Calculated properties

RPBE on rescaled r2SCAN geometries gives interstitial C paired with Zn substituting for Cu in cubic Cu (#225) (108-site cell, d_pair = 2.03 Å, 4 host neighbors in common, CN(C–Cu) = 5) (remark: not checked against measurements) a pair binding energy (positive when binding is favorable) of -0.213 eV.